Within HSE, orthorhombic BaLa2O4 in #62 is found to have a theoretical energy band gap of 4.57 eV.
Within HSE, monoclinic TlIn2AlS4 in #15 is found to have a theoretical energy band gap of 2.50 eV.